DFT results

orthorhombic MgSiAsP (#24) by diffusion Monte Carlo on cohesion (with LDA's fixed nodes) => DMC cohesive energy 3.61 eV atom⁻¹
trigonal BaMg2Sb2 (#164) by diffusion Monte Carlo on cohesion (with LDA's fixed nodes) => DMC cohesive energy 2.96 eV atom⁻¹
As2TeSe2 (C2/m) by diffusion Monte Carlo on cohesion (with LDA's fixed nodes) => DMC cohesive energy 2.64 eV atom⁻¹
orthorhombic (N2H6)(AsF3)F2 (#34) by diffusion Monte Carlo on cohesion (with LDA's fixed nodes) => DMC cohesive energy 3.48 eV atom⁻¹
Li6NBr3 (P21/c) by diffusion Monte Carlo on cohesion (with LDA's fixed nodes) => DMC cohesive energy 3.12 eV atom⁻¹
monoclinic BaB2S4 (#9) by diffusion Monte Carlo on cohesion (with LDA's fixed nodes) => DMC cohesive energy 4.861 eV atom⁻¹
monoclinic Sr2BeO3 (#15) by diffusion Monte Carlo on cohesion (with LDA's fixed nodes) => DMC cohesive energy 5.426 eV atom⁻¹